Calculated properties

amorphous SiO2 with 4.1 Si-CH3 per nm², etch step (*O)3Si(CH3) + HF(g) + H2O(g) → (*O)2SiF(CH3) + *OH + H2O(g) (HF breaking the Si-O back bond, with H2O as the proton's relay), at the Si that starts bonded to O at 1.61, O at 1.64, O at 1.66 and C at 1.84 Å, whose 1.66 Å bond breaks, 1.45 nm² cell | HSE06-D3(BJ)//r2SCAN+rVV10 with a ωB97M-V cluster correction (remark: not checked against measurements; one patch of a glass that a learned potential made; one site of one small amorphous model) | total binding energy of the two coadsorbed reactants relative to the free molecules and surface (negative if bound) -1.03 eV